[r2SCAN] orthorhombic K2Co3Se4 (Fmmm, no. 69): b-axis hole effective mass = 4.4 mₑ, a-axis hole mass mh,a = 4.8 mₑ
[r²SCAN+rVV10] Ba2CaSnS4 (P2/m): bulk elastic modulus = 53 GPa
[r2SCAN] tetragonal Sc2MgInC (P4/mmm, no. 123): DOS(EF) = 0.50 per eV per atom
[r2SCAN] monoclinic LaNiZn (C2/m, no. 12): bulk elastic modulus = 70 GPa
[r2SCAN] monoclinic Hf2Nb4C3S3 (C2/c, no. 15): DOS(EF) = 0.29 per eV per atom
[r2SCAN] cubic DyGa3 (Pm-3m, no. 221): average atomic basin volume of dysprosium from Bader analysis = 16.3 Å³, average atomic basin volume of gallium from Bader analysis = 19.8 Å³
[r2SCAN] tetragonal Y2IrPt3Ga4 (P-4m2, no. 115): unscreened Drude ħω_p = 4.49 eV, unscreened plasma energy (minimum over polarisation directions) = 3.81 eV, energy of the lowest plasmon mode = 14.50 eV, LSPR quality factor −ε′/ε″ (λ = 633 nm) = 0.14, opaque-surface solar absorptance α_sol = 40 %, visible light transmission (VLT) through a 10 nm film = 30 %
[r2SCAN] rhombohedral Sm2Fe17H3 (R-3m, no. 166): mean atomic volume = 12 Å^3/atom